Crystal  Space group  Case  Method  Remark  Result
4H-silicon carbide  P63mc  nearest-neighbor F_C–F_i pair, 4H polytype, charge +1, spin 1/2, on the quasi-cubic site of C, about C1 symmetry, nucleus: Si with 1 F at 1.80 Å and 3 C at 1.83 to 1.85 Å, 3.63 Å from the atom with the most spin  HSE06 hybrid DFT  probably depends on the cell's size  Voronoi atomic spin population ρ 0.125 electrons; s-orbital spin population in the atom's PAW sphere 0.005 electrons; p contribution to the site's PAW-sphere spin magnetisation 0.054 electrons; integrated d spin density inside the atomic PAW sphere 0.003 electrons
adsorbed N2H4 on Ru(0001) with preadsorbed NH at 5.9 per nm²  -  surface cell area 1.02 nm²  rev-vdW-DF2  this method missed its lab check on clean surfaces  adsorption energy ΔE_ads (exothermic negative) -1.29 eV; change in adsorption energy relative to the clean surface (positive = weaker binding) 0.44 eV
tantalum (Ta)  Im-3m  relaxed (112)[-1-11] shear, constant hydrostatic P = 8 GPa, stress and strain measured from the pressurized state  r2SCAN meta-GGA  not checked against measurements; in r2SCAN an instability sets in before the peak  ideal shear strength (ISS) taken as the first peak in true stress 7.06 GPa; shear strain (engineering) at peak stress 19.5 %
Pt5HgP  P4/mmm  r²SCAN geometry  r2SCAN + SOC  -  ρλ along the a axis at constant λ 16.3 ×10⁻¹⁶ Ω m²; ρ₀λ product along c (constant mean free path approximation) 19.5 ×10⁻¹⁶ Ω m²; product of bulk resistivity and electron mean free path ρ_0λ (constant λ, conductivity averaged over directions) 17.3 ×10⁻¹⁶ Ω m²